Computed values

formula & space group & theory & shear modulus [GPa] & Young's modulus [GPa] \\
\hline
AgCdBr3 & P21 & r2SCAN+D4 & 3 & 9 \\
rhombohedral perovskite CsGeI$_3$ & - & r2SCAN+rVV10 & 9 & 22 \\
CaCl$_{4}$Mn & I4$_{1}$/a, no. 88 & r2SCAN+U+rVV10 & 8 & 23 \\
Mg$_2$HgZnS$_4$ & I$\bar{4}$2m & r2SCAN+rVV10 & 21 & 58 \\
Ti$_6$AlSn & P$\bar{6}$m2 & r2SCAN+rVV10 & 40 & 108 \\
CsAgZrTe$_3$ & P2$_1$/m & r2SCAN+rVV10 & 13 & 33 \\
Cu$_2$C$_3$S$_3$ & P$\bar{1}$ & r2SCAN+rVV10 & 25 & 66 \\
antiperovskite TlTi$_{3}$N & - & r²SCAN & 72 & 188 \\
AgCuF$_3$ & P2$_1$/c & r2SCAN+U+rVV10 & 18 & 52 \\
Sc$_3$Te$_2$S$_2$ & C2/m & r2SCAN+rVV10 & 38 & 96 \\
Pb2TmSbO6 & C2/c & r²SCAN & 66 & 169 \\
Zr$_2$SnN & P6$_3$/mmc & r²SCAN & 78 & 198 \\